Simulation summary

## scotlandite (lead sulfite), (010) surface, 5.3 Å thick film
HSE06@PBE results
electron affinity: 2.49 eV

## orthorhombic dihafnium nitride(001) [Pnnm], 9.6 Å thick film
optB88-vdW results
workfunction: 3.49 eV

## hexagonal Ba2AgAuAs2(11-20) [P-6m2], 6.8 Å thick film
v2-sregTM results
ionization potential: 3.67 eV

## Rh3CuNi4 [Cmmm]
SevenNet-l3i5 (machine-learned potential) results
transverse wave speed cT in a polycrystalline solid: 2.609 km s⁻¹
Debye temperature from elastic constants: 378.4 K

## α-MgCl2 [R-3m], sheet, 1 layer
rSCAN results
ionization potential: 8.71 eV

## tetragonal In4Bi3Sb [I4mm]
r²SCAN results
remark: doubtful: it relaxed to a cell whose proportions differ from the given one's by over 8%
cell volume per atom: 31.3 Å³ per atom

## hexagonal MnNiSn [P63/mmc]
TM results
density of states N(E) averaged over approximately EF ± 0.2 eV: 0.667 states/eV per atom
spin polarisation in the vicinity of the Fermi level: -49.42 %
largest on-site spin moment: 3.493 Bohr magnetons

## tetragonal Nb5S2 [I4/mmm], neutral oxygen interstitial (O_{i}), supercell of 35 atoms, under niobium-rich conditions
GGA-PBEsol results
formation enthalpy: -2.90 eV

## orthorhombic Pd11PtAl4 [Amm2]
PET-OMat-S (machine-learned potential) results
transverse wave speed cT in a polycrystalline solid: 2.351 km s⁻¹
Debye temperature from elastic constants: 319.4 K

## orthorhombic sodium trithiophosphate [Cmc21], selenium at the oxygen position (Se_{O}), 1 in every 4 substituted
HSE results
lattice parameter a: 9.762 angstrom
cell length b: 11.69 angstrom
cell parameter along the c axis: 6.143 angstrom
avg. dopant–NN distance: 2.163 angstrom
relative change in volume per atom: 6.433 %

## rhombohedral CsTlBr2 [R-3m], neutral thallium self-interstitial (Tl_{i}), cell size N_atoms = 28
TM results
total spin moment per cell: 1 Bohr magnetons
largest on-site spin moment: 0.130 Bohr magnetons

## trigonal RaCa2Sb2(11-20) [P-3m1], 10.3 Å thick film
HISS+SOC results
calculated bandgap: 1.71 eV

## rhombohedral Cs4ZnAs2(11-20) [R-3m], 9.2 Å thick film
HSE results
average nearest-neighbour interatomic distance: 3.032 angstrom
geometric slab thickness excluding atomic radii: 6.511 angstrom
minimum atomic pair distance r_min: 2.310 angstrom

## tetragonal Ni3InAl2 [P4/mmm]
HSE results
density of states N(E) averaged over approximately EF ± 0.2 eV: 0.258 states/eV per atom

## Sn2GeSi [P-3m1]
GGA-PBEsol results
cell volume per atom: 27.6 Å³ per atom

## SnMoSe4, tellurium at the selenium position (Te_{Se}) (next to 2 Mo and 1 Sn) in a sheet, 1 in every 24 substituted
SevenNet-l3i5 (machine-learned potential) results
energy of substitution: 0.28 eV